missing oxygen atom in amorphous In-Ga-Zn oxide with In, Ga and Zn in the atomic ratio 2:3:1 (averaged over O sites with O–In coordination number 4) was studied in DFT (r2SCAN) (remark: a learned potential made the glass; not checked against measurements), where its energy relative to the average O site (charge +2) equals 0.12 eV. missing oxygen atom in an amorphous InGaZnO4 network quenched at 270 K/ps (mean over O sites coordinated by 1 In and 2 Ga) was studied in DFT (r2SCAN) (remark: a learned potential made the glass; not checked against measurements), where its energy relative to the average O site (charge +2) equals 0.11 eV. Within DFT (r2SCAN), H interstitial in an amorphous In-Ga mixed oxide (In:Ga = 3:1 by moles of metal) (averaged over O sites with O–In coordination number 3) (remark: a learned potential made the glass; not checked against measurements) is found to have an energy relative to the average O site (charge +1) of -0.29 eV. H at an interstitial site in amorphous In-Ga-Zn oxide (In:Ga:Zn = 5:1:6 at. ratio) (averaged over O sites with O–In coordination number 4) was studied in DFT (r2SCAN) (remark: a learned potential made the glass; not checked against measurements), where its energy relative to the average O site (charge +1) equals 0.09 eV. Within DFT (r2SCAN), missing oxygen atom in amorphous In-Ga-Zn oxide with In, Ga and Zn in the atomic ratio 1:1:4 (mean over O sites coordinated by 1 Ga and 2 Zn) (remark: a learned potential made the glass; not checked against measurements) is found to have an energy relative to the average O site (charge +2) of 0.07 eV. Within DFT (r2SCAN), oxygen vacancy (V_O) in amorphous gallium zinc oxide with Ga:Zn = 1:1 (mean over O sites coordinated by 1 Ga and 2 Zn) (remark: a learned potential made the glass; not checked against measurements) is found to have an energy relative to the average O site (charge +2) of -0.11 eV. oxygen vacancy (V_O) in amorphous gallium zinc oxide with Ga:Zn = 2:1 (mean over O sites coordinated by 2 Ga and 1 Zn) was studied in DFT (r2SCAN) (remark: a learned potential made the glass; not checked against measurements), where its energy relative to the average O site (charge +2) equals 0.07 eV. H at an interstitial site in amorphous In-Ga-Zn oxide (In:Ga:Zn = 1:2:1 at. ratio) (averaged over O sites with O–Ga coordination number 3) was studied in DFT (r2SCAN) (remark: a learned potential made the glass; not checked against measurements), where its energy relative to the average O site (charge +1) equals 0.10 eV. H at an interstitial site in amorphous In-Ga-Zn oxide (In:Ga:Zn = 1:4:1 at. ratio) (averaged over oxygen sites bound to 1 indium, 2 gallium and 1 zinc atoms) was studied in DFT (r2SCAN) (remark: a learned potential made the glass; not checked against measurements), where its energy relative to the average O site (charge +1) equals 0.12 eV. Within DFT (r2SCAN), interstitial H in amorphous In-Ga-Zn oxide (In:Ga:Zn = 2:2:1) (mean over O sites bonded to 1 Ga + 2 Zn) (remark: a learned potential made the glass; not checked against measurements) is found to have an energy relative to the average O site (charge +1) of -0.24 eV. Within DFT (r2SCAN), H at an interstitial site in amorphous In-Ga-Zn oxide (In:Ga:Zn = 2:1:2 at. ratio) (averaged over oxygen sites bound to 1 indium, 2 gallium and 1 zinc atoms) (remark: a learned potential made the glass; not checked against measurements) is found to have an energy relative to the average O site (charge +1) of 0.56 eV. Within DFT (r2SCAN), H at an interstitial site in amorphous In-Ga-Zn oxide (In:Ga:Zn = 3:1:1 at. ratio) (mean over O sites coordinated by 2 In and 2 Ga) (remark: a learned potential made the glass; not checked against measurements) is found to have an energy relative to the average O site (charge +1) of 0.32 eV.